| Compound | System | Method | Remark | Result |
|---|---|---|---|---|
| non-crystalline In–Ga–Zn oxide with [In]:[Ga]:[Zn] = 1:1:2 | O atom (neighbours Ga at 1.87 Å (which has 3 O), Zn at 1.97 Å (4 O), In at 2.16 Å (5 O), Zn at 2.32 Å (5 O); 3.04 Å from the defect) at an O vacancy (charge +1; the missing O was bonded to 2 Ga and 1 Zn; nearest metals Ga at 1.6 Å, Ga at 2.0 Å, Zn at 2.3 Å, Zn at 3.5 Å and Ga at 3.6 Å) | LAK on r2SCAN geometries | a learned potential made the glass; this form is never the stable one in HSE06 | spin-up minus spin-down s-electron count in the atomic PAW sphere 0.005 electrons; p-orbital spin population in the atom's PAW sphere 0.067 electrons |
| amorphous In-Ga-Zn oxide (In:Ga:Zn = 5:1:3) | O atom (bonded to 1 In and 3 Zn at 2.01 to 2.20 Å), defect-free, quenched sample 3 | r2SCAN with semicore states | such values missed their lab check; a learned potential made the glass | electric quadrupole coupling constant C_Q of the O-17 nucleus 2.13 MHz |
| substitutional Cl on the Ru site at the Σ5(310)[001] symmetric tilt grain boundary of CsCl-type RuAl | solute concentration per unit boundary area: 3.55 nm⁻² | r2SCAN + Landauer transport | this method missed its lab check on pure metals' clean boundaries; may not be converged | excess specific resistance relative to the clean boundary 0.050 fΩ m²; areal resistance 2.44 fΩ m²; average probability of electron reflection 76.1 %; conductance per area from the Landauer formula 0.3122 ×10¹⁵ S/m² |
| amorphous Ga-Zn oxide (Ga:Zn = 1:2) | O atom (bonded to 1 Ga and 3 Zn; 3.01 Å from the defect) at an O vacancy (charge 0; the missing O was bonded to 2 Ga and 1 Zn; nearest metals Ga at 1.6 Å, Ga at 1.6 Å, Zn at 2.9 Å, Zn at 3.4 Å and Zn at 3.4 Å) | HSE06 on r2SCAN geometries | such values missed their lab check; a learned potential made the glass; includes a lasting rearrangement of the glass; the sign means little, as η is near 1 | electric quadrupole coupling constant C_Q of the O-17 nucleus 1.43 MHz |
| clean tungsten (110) surface | reaction Mo(C6H6)2 → C12H11Mo* + H* (by C-H scission) at a full inhibitor layer of aniline (bound by aniline → C6H6N* + ½ H2; 2.0 per nm²), less one molecule per cell,, supercell area 1.48 nm², p_gas = 10 Pa | transition-state theory on optB88-vdW//r2SCAN+rVV10 | not checked against measurements; an unconfirmed saddle; with estimated vibrations | Arrhenius activation energy of the reaction from the adsorbed state at 250 °C 0.19 eV; log10 k_fwd (k_fwd in s⁻¹, adsorbed reactant) at 250 °C 11.3; log10 of the reverse rate constant in s⁻¹ at 250 °C 4.3 |
| gas-phase negative-ion formation process SnBr + e⁻ → Br⁻ + Sn | - | r2SCAN-D4//ωB97X-D3(BJ) | not checked against measurements; an atom's spin-orbit lowering may be too small | 0 K thermochemical threshold energy 0.15 eV |
| the gas-phase dissociative ionization e⁻ + SnFI3 → SnI3 + F⁺ + 2 e⁻ | - | r2SCAN-D4//ωB97X-D3(BJ) | not checked against measurements | 0 K thermochemical threshold energy 21.91 eV |
| BuOH adsorbed on amorphous SiO2 with 4.1 Si-CH3 per nm² | molecular adsorption, coverage 0.69 nm⁻² | r2SCAN+rVV10 | one small patch, and a learned potential made the glass | deformation energy of the surface 0.02 eV; E(adsorbate in adsorbed geometry) − E(relaxed free adsorbate) 0.01 eV; interaction energy of the deformed adsorbate and surface -0.63 eV; non-local van der Waals contribution to the adsorption energy -0.39 eV |